When MgZr3Ti2 (space group P4/mmm) is calculated with HSE06 hybrid DFT, the D(E) averaged from about 0.4 eV below to about 0.4 eV above E_F is 0.777 states/eV per atom.

When K4NaLiB2P4 (space group Cm) is calculated with DFT-LDA, the formation energy referenced to the C2/m phases of K₂NaBP₂ and K₂LiBP₂ is 4.395 meV/atom.

When the (112̄0) facet of rhombohedral BaSrCuGe (space group R3m, rhombohedral) (10.8 Å slab) is calculated with r2SCAN meta-GGA, the D(E) averaged from about 0.2 eV below to about 0.2 eV above E_F is 0.555 states/eV per atom.

We ran HISS on the (110) facet of monoclinic Tl₂ReCl₂Br₄ (space group C2/m, monoclinic) (11.5 Å slab) (remark: not the ground state) and found that its ionization energy is 7.23 eV.

We ran DFT (PBEsol) on the (110) surface of FeCoPd4 (space group P4/mmm) (7.6 Å film) and found that its magnetic moment is 1.10 Bohr magnetons per atom.

We ran MACE-MPA-0 (machine-learned potential) on tetragonal NbRu₃Co₂Al₄ (space group P4mm, tetragonal) (remark: without LO-TO splitting) and found that its highest optical phonon frequency at Γ is 352 cm-1.

When Sn substituting for In (site 4 of 4) in In7As5Sb2 (space group I-4m2) (1 in 14) is calculated with HSE06 hybrid DFT, the computed electronic gap between occupied and empty levels is 0.000 eV.

When Ir substituting for Fe in Fe3Ge (space group Pm-3m) (1 in 24) is calculated with r2SCAN+rVV10 (remark: doubtful), the total magnetization of the cell is 61.21 μ_B.

We ran r2SCAN+SOC on Au substituting for Pt in Ru4Pt (space group P63/mmc) (25% Au) and found that its D(E) averaged from about 0.4 eV below to about 0.4 eV above E_F is 0.904 states/eV per atom.

We ran r2SCAN meta-GGA on substitutional Fe on the Pb site (Fe_Pb) in orthorhombic lead(IV) oxide (PbO₂) (space group Pnma, orthorhombic) (1 out of 8) and found that its D(E) averaged from about 0.4 eV below to about 0.4 eV above E_F is 0.126 states/eV per atom, its degree of spin polarisation around E_F is -30.47 %, its total magnetization of the cell is 2.874 μ_B and its highest spin magnetic moment among all atomic sites is 2.108 μ_B.

When VTe4 (space group P4/mcc) is calculated with r2SCAN meta-GGA (remark: doubtful: it includes the strain energy of another functional's geometry), the ΔH_f is -0.16 eV per atom.

We ran PET-OMat-S (machine-learned potential) on hexagonal CaPd₄Ga₆ (space group P6̄m2, hexagonal) and found that its elastic stiffness c44 is 29.84 GPa and its Voigt-Reuss-Hill Poisson ratio ν_VRH is 0.416.